Simulation summary

When cubic Cd4Cs3F12 [Im-3m, no. 229] is calculated with r²SCAN, the volume-normalized absorption cross section of a small nanosphere in water (400–700 nm) is 0.29 μm²/μm³ and the volume-normalized absorption cross section of a small nanosphere in water (700–1350 nm) is 4.9 μm²/μm³.
When monoclinic IrSbSr [C2/m, no. 12] is calculated with r2SCAN+rVV10, the volume-normalized absorption cross section of a small nanosphere in water (400–700 nm) is 17 μm²/μm³ and the volume-normalized absorption cross section of a small nanosphere in water (700–1350 nm) is 4.7 μm²/μm³.
We ran r²SCAN on orthorhombic CCaRu2Si [Cmcm, no. 63] and found that its volume-normalized absorption cross section of a small nanosphere in water (400–700 nm) is 17 μm²/μm³ and its volume-normalized absorption cross section of a small nanosphere in water (700–1350 nm) is 7.3 μm²/μm³.
We ran r²SCAN on hexagonal MgNi6Si4 [P-6m2, no. 187] and found that its volume-normalized absorption cross section of a small nanosphere in water (400–700 nm) is 16 μm²/μm³ and its volume-normalized absorption cross section of a small nanosphere in water (700–1350 nm) is 6.8 μm²/μm³.